Calculated properties

formula  system  method  remark  energy of the final state relative to the neutral dangling bond alone and NH3 in the gas [eV]
threefold-coordinated Si atom with one dangling bond and three C neighbours, near the interface between Al$_2$O$_3$ and 4H-SiC(0001)  0.8 Å into the 4H-SiC from interface 1, the Si face, (0001), of 4H-SiC against Al2O3, total charge 0, reaction: Si• + NH3 → Si-NH2 + H  HISS  one path at one site in one model; an end point may not be fully relaxed; not checked against measurements  -0.19
a Ge dangling bond (backed by two Si and one Ge) near the interface of SiO2 on relaxed Si0.25Ge0.75(001)  1.4 Å into the Si0.25Ge0.75 from interface 1, total charge 0, reaction: Ge• + NH3 → Ge-NH2 + H  HISS  one path at one site in one model; the bonds that change differ from those named; the released atom ends up bonded, not free; an end point may not be fully relaxed; the products have a lower arrangement; not checked against measurements  0.97